Calculated properties

aqueous cleavage of the B-N bond of B(OH)2-NHBH2 (a cluster model of boron nitride) by acid hydrolysis with H3O⁺, 3 additional explicit waters, etchant concentration 1 mol/L, associative mechanism, alternative to the lowest-energy path located
functional: ωB97M-V/SMD//B3LYP-D4
remark: this method missed its lab check; probably too high, as the hydronium must stay beside the bond
Gibbs energy barrier at 25 °C (largest rise from the reactants or any minimum reached first): 109.0 kJ/mol

the aqueous cleavage of the Si-O bond of Si(OH)2-O in the ring Si(OH)2O(Si(OH)2O)3 (a cluster model of SiO2) by HF with H3O⁺, 3 further explicit waters, etchant at 1 mol/L, its parts already together, associative path
functional: ωB97M-V/SMD//B3LYP-D4
remark: this method missed its lab check
Gibbs energy barrier at 25 °C (largest rise from the reactants or any minimum reached first): 45.3 kJ/mol
log10 of the Eyring rate per bond in s⁻¹ (25 °C, 1 mol/L of preassociated etchant): 4.9

aqueous etch step in which HF breaks the Si-N bond of SiF₂-NH in silicon nitride modeled as the ring cluster SiF₂NH(SiH₂NH)₂, microsolvated by 3 extra waters, 1 mol/L etchant, associative route
functional: PBE0-D3(BJ)/SMD//B3LYP-D4
remark: this method missed its lab check; ωB97M-V's Si-N barriers are far below those from measured etch rates
Gibbs energy barrier at 25 °C (largest rise from the reactants or any minimum reached first): 54.6 kJ/mol
log10 of the Eyring rate per bond in s⁻¹ (25 °C, 1 mol/L of etchant): 3.2

OH⁻-induced Si-Si cleavage of Si(OSiH₃)₃-SiH₃ in water (a cluster model of the Si side of the Si/native oxide interface), microsolvated by 3 extra waters, 1 mol/L etchant, associative route
functional: LC-ωPBE-D3(BJ)/SMD//B3LYP-D4
remark: this method missed its lab check
Gibbs energy barrier at 25 °C (largest rise from the reactants or any minimum reached first): 49.2 kJ/mol
log10 of the Eyring rate per bond in s⁻¹ (25 °C, 1 mol/L of etchant): 4.2

the aqueous cleavage of the Si-N bond of Si(NH2)3-NH2 (a cluster model of silicon nitride) by HF with H3O⁺, 3 further explicit waters, etchant at 1 mol/L, its parts already together, associative path
functional: ωB97M-V/SMD//B3LYP-D4
remark: this method missed its lab check; ωB97M-V's Si-N barriers are far below those from measured etch rates
Gibbs energy barrier at 25 °C (largest rise from the reactants or any minimum reached first): 28.9 kJ/mol
log10 of the Eyring rate per bond in s⁻¹ (25 °C, 1 mol/L of preassociated etchant): 7.7

Si-H oxidation in Si(GeH₃)₂F-H (SiGe model cluster) by CH3COOOH(aq), microsolvated by 3 additional H2O, c(etchant) = 1 mol/L, oxidation in multiple steps
functional: PBE0-D3(BJ)/SMD//B3LYP-D4
remark: this method missed its lab check
Gibbs energy barrier at 25 °C (largest rise from the reactants or any minimum reached first): 76.7 kJ/mol
log10 of the Eyring rate per bond in s⁻¹ (25 °C, 1 mol/L of etchant): -0.6

the aqueous cleavage of the Ge-Si bond of Ge(SiH3)(OH)2-SiH3 (a cluster model of SiGe) by HF2⁻, 4 further explicit waters, etchant at 1 mol/L, an alternative to the lowest path found, associative path
functional: PBE0-D3(BJ)/SMD//B3LYP-D4
remark: this method missed its lab check; ωB97M-V's barriers for Ge and SiGe are far above those from measured etch rates
Gibbs energy barrier at 25 °C (largest rise from the reactants or any minimum reached first): 134.5 kJ/mol

Si-Ge bond breaking by H2O in the water-solvated Si(GeH₃)₂F-GeH₃ cluster model of SiGe, 3 additional explicit water molecules, pure water, associative mechanism
functional: r2SCAN-D4/SMD//B3LYP-D4
remark: this method missed its lab check; ωB97M-V's barriers for Ge and SiGe are far above those from measured etch rates
Gibbs energy barrier at 25 °C (largest rise from the reactants or any minimum reached first): 79.0 kJ/mol
log10 of the Eyring rate per bond in s⁻¹ (25 °C, in pure water): -1.0

oxidative reaction between the HO₂⁻ ion and the Ge–H bond of Ge(SiH₃)(OH)₂–H (model cluster for SiGe) in aqueous medium, microsolvated by 3 additional H2O, etchant at 1 M, multistep oxidative route, not the lowest identified
functional: r2SCAN-D4/SMD//B3LYP-D4
remark: this method missed its lab check; ωB97M-V's barriers for Ge and SiGe are far above those from measured etch rates
Gibbs energy barrier at 25 °C (largest rise from the reactants or any minimum reached first): 56.1 kJ/mol

Ge–O scission in GeH₃-OH by HCl(aq), with 3 additional explicit waters, etchant as a preformed complex at 1 M, direct adduct-free alternative to the lowest pathway located
functional: DLPNO-CCSD(T)/CBS//B3LYP-D4 plus ωB97M-V/SMD solvation
remark: this method missed its lab check
Gibbs energy barrier at 25 °C (largest rise from the reactants or any minimum reached first): 48.2 kJ/mol

silicon nitride wet-etch step in which aqueous H₃O⁺ breaks the Si-N bond of the model cluster SiH(OH)₂-NHSiH₃ by acid hydrolysis, microsolvated by 3 extra waters, 1 mol/L etchant, associative route
functional: LC-ωPBE-D3(BJ)/SMD//B3LYP-D4
remark: this method missed its lab check; the vibrations don't confirm a saddle; ωB97M-V's Si-N barriers are far below those from measured etch rates
Gibbs energy barrier at 25 °C (largest rise from the reactants or any minimum reached first): 43.1 kJ/mol
log10 of the Eyring rate per bond in s⁻¹ (25 °C, 1 mol/L of etchant): 5.2

the aqueous cleavage of the Si-P bond of SiH2(OH)-PH2 (a cluster model of phosphorus-doped silicon) by F⁻, 3 further explicit waters, etchant at 1 mol/L, associative path
functional: ωB97M-V/SMD//B3LYP-D4
remark: this method missed its lab check
Gibbs energy barrier at 25 °C (largest rise from the reactants or any minimum reached first): 41.4 kJ/mol
log10 of the Eyring rate per bond in s⁻¹ (25 °C, 1 mol/L of etchant): 5.5
log10 of the second-order Eyring rate constant per bond in L mol⁻¹ s⁻¹ (25 °C, dilute limit): 5.5

aqueous-phase oxidation of In(OH)₂(H₂O)-PH₂ (a model cluster for InP) with H₂O₂ at the In-P bond, microsolvated by 3 additional H2O, c(etchant) = 1 mol/L, oxidation in multiple steps
functional: LC-ωPBE-D3(BJ)/SMD//B3LYP-D4
remark: this method missed its lab check; the metal has fewer neighbors than in many solids, so may react far more easily than its film; the metal may hold too few waters; ωB97M-V's barriers on metals are below measured ones
Gibbs energy barrier at 25 °C (largest rise from the reactants or any minimum reached first): 145.0 kJ/mol
log10 of the Eyring rate per bond in s⁻¹ (25 °C, 1 mol/L of etchant): -12.6

cleavage of the Ga–As bond by HCl in water for the GaCl₂(H₂O)-AsH₂ cluster model of GaAs, 3 additional explicit water molecules, 1 M pre-associated etchant, alternative to the lowest pathway found, incoming group binds to the metal first
functional: LC-ωPBE-D3(BJ)/SMD//B3LYP-D4
remark: this method missed its lab check; the vibrations don't confirm a saddle; the metal has fewer neighbors than in many solids, so may react far more easily than its film; the metal may hold too few waters; ωB97M-V's barriers on metals are below measured ones
Gibbs energy barrier at 25 °C (largest rise from the reactants or any minimum reached first): 25.4 kJ/mol

Ti-O cleavage reaction in the wet etch of Ti silicate by aqueous OH⁻ (model cluster Ti(OH)₃-OSi(OH)₃), 3 additional explicit water molecules, 1 M etchant, hydrolysis
functional: PBE0-D3(BJ)/SMD//B3LYP-D4
remark: this method missed its lab check; the vibrations don't confirm a saddle; the metal has fewer neighbors than in many solids, so may react far more easily than its film; the metal may hold too few waters; ωB97M-V's barriers on metals are below measured ones; forms with a further bridge, which can be much lower, were left out
Gibbs energy barrier at 25 °C (largest rise from the reactants or any minimum reached first): 46.2 kJ/mol
log10 of the Eyring rate per bond in s⁻¹ (25 °C, 1 mol/L of etchant): 4.7

Ge–Ge bond scission by HF₂⁻ in water for the germanium model cluster GeH₂(OH)–GeH₃, 3 additional explicit waters, etchant concentration 1 mol/L, associative mechanism, alternative to the lowest-energy path located
functional: r2SCAN-D4/SMD//B3LYP-D4
remark: this method missed its lab check; ωB97M-V's barriers for Ge and SiGe are far above those from measured etch rates
Gibbs energy barrier at 25 °C (largest rise from the reactants or any minimum reached first): 118.6 kJ/mol

rupture of the silicon–oxygen bond of the low-k organosilicate model compound Si(CH₃)₂(OH)-OSiH₃ by the combined action of HF and H₃O⁺ in an aqueous medium, 1 M pre-complexed etchant, +3 explicit H2O, direct reaction, no adduct formed
functional: ωB97M-V/C-PCM//B3LYP-D4
remark: this method missed its lab check
Gibbs energy barrier at 25 °C (largest rise from the reactants or any minimum reached first): 91.4 kJ/mol
log10 of the Eyring rate per bond in s⁻¹ (25 °C, 1 mol/L of preassociated etchant): -3.2

Ga–O bond-breaking reaction with two HF in aqueous etching of Ga₂O₃, modeled by the Ga(OH)₂(H₂O)-OGa(OH)₂(H₂O) cluster, microsolvated by 3 additional H2O, c(preassociated etchant) = 1 mol/L, entering ligand first adds to the metal center
functional: r2SCAN-D4/SMD//B3LYP-D4
remark: this method missed its lab check; the metal has fewer neighbors than in many solids, so may react far more easily than its film; the metal may hold too few waters; ωB97M-V's barriers on metals are below measured ones; forms with a further bridge, which can be much lower, were left out
Gibbs energy barrier at 25 °C (largest rise from the reactants or any minimum reached first): 41.0 kJ/mol
log10 of the Eyring rate per bond in s⁻¹ (25 °C, 1 mol/L of preassociated etchant): 5.6

acidic Ta–O hydrolysis (cluster: TaO(OH)₂-OTaO(OH)₂, model for: Ta₂O₅, etchant: aq. H₃O⁺), no further explicit waters, etchant at 1 mol/L, hydrolysis
functional: PBE0-D3(BJ)/SMD//B3LYP-D4
remark: this method missed its lab check; the metal has fewer neighbors than in many solids, so may react far more easily than its film; the metal may hold too few waters; with so few waters the separated reactants lie too high, so the etchant seems too reactive; ωB97M-V's barriers on metals are below measured ones; forms with a further bridge, which can be much lower, were left out
Gibbs energy barrier at 25 °C (largest rise from the reactants or any minimum reached first): 55.8 kJ/mol
log10 of the Eyring rate per bond in s⁻¹ (25 °C, 1 mol/L of etchant): 3.0

the aqueous cleavage of the Si-O bond of Si(OSiH3)2F-OSiH3 (a cluster model of SiO2) by HF with acetic acid, 3 further explicit waters, etchant at 1 mol/L, its parts already together, an alternative to the lowest path found, associative path
functional: PBE0-D3(BJ)/SMD//B3LYP-D4
remark: this method missed its lab check
Gibbs energy barrier at 25 °C (largest rise from the reactants or any minimum reached first): 57.3 kJ/mol

the aqueous cleavage of the Si-N bond of Si(NH2)3-NH2 (a cluster model of silicon nitride) by H2O2 (keeping its O-O bond), 3 further explicit waters, etchant at 1 mol/L, associative path
functional: ωB97M-V/C-PCM//B3LYP-D4
remark: this method missed its lab check; ωB97M-V's Si-N barriers are far below those from measured etch rates
Gibbs energy barrier at 25 °C (largest rise from the reactants or any minimum reached first): 57.5 kJ/mol
log10 of the Eyring rate per bond in s⁻¹ (25 °C, 1 mol/L of etchant): 2.7

aqueous cleavage of the Si-O bond of Si(CH(CH3)2)(OH)2-OSiH3 (a cluster model of a low-k film or a silane's monolayer) by F⁻, microsolvated by 3 extra waters, 1 mol/L etchant, associative route
functional: PBE0-D3(BJ)/SMD//B3LYP-D4
remark: this method missed its lab check
Gibbs energy barrier at 25 °C (largest rise from the reactants or any minimum reached first): 76.1 kJ/mol
log10 of the Eyring rate per bond in s⁻¹ (25 °C, 1 mol/L of etchant): -0.5

aqueous cleavage of the Zr-O bond of Zr(OH)3-OSi(OH)3 (a cluster model of a silicate of Zr) by acid hydrolysis with H3O⁺, 3 additional explicit water molecules, 1 M etchant, hydrolysis
functional: ωB97M-V/SMD//B3LYP-D4
remark: this method missed its lab check; the metal has fewer neighbors than in many solids, so may react far more easily than its film; the metal may hold too few waters; ωB97M-V's barriers on metals are below measured ones; forms with a further bridge, which can be much lower, were left out
Gibbs energy barrier at 25 °C (largest rise from the reactants or any minimum reached first): 63.7 kJ/mol
log10 of the Eyring rate per bond in s⁻¹ (25 °C, 1 mol/L of etchant): 1.6

Ge-H scission by HF (aq., GeH(SiH₃)₂-H cluster for SiGe), microsolvated by 3 additional H2O, c(etchant) = 1 mol/L, direct path without an adduct
functional: PBE0-D3(BJ)/SMD//B3LYP-D4
remark: this method missed its lab check; ωB97M-V's barriers for Ge and SiGe are far above those from measured etch rates
Gibbs energy barrier at 25 °C (largest rise from the reactants or any minimum reached first): 143.6 kJ/mol
log10 of the Eyring rate per bond in s⁻¹ (25 °C, 1 mol/L of etchant): -12.4